NiCo₃Si₈ [No. 221]
functional: MS-B86bl
density of electronic states g(E) within roughly 0.4 eV on either side of the Fermi level: 0.287 states/eV per atom

AlB2-type ZrB2 [P6/mmm], +6.75% shear strain between [11-20] and [1-100]
functional: SOGGA
density of electronic states g(E) within roughly 0.2 eV on either side of the Fermi level: 0.099 states/eV per atom
strain energy: 38.98 meV/atom
tangential stress: 18.21 GPa

As₂OS₂ [No. 36]
functional: MACE-MPA-0+D3(BJ) (machine-learned potential)
remark: without LO-TO splitting
highest phonon wavenumber at q = 0 (without LO–TO splitting): 634 1/cm

Al₂GaN₂Sb [No. 119]
functional: PET-OMat-S (machine-learned potential)
remark: without LO-TO splitting
highest phonon wavenumber at q = 0 (without LO–TO splitting): 649 1/cm